crystal, space group, case, functional, ε(0)
zinc nitride (ZnN6), #5, -2.4% biaxial strain in the (001) plane, PBEsol, 5.4
LaBiAl2O6, R3, +3% biaxial strain in the (0001) plane, PBEsol, 57.4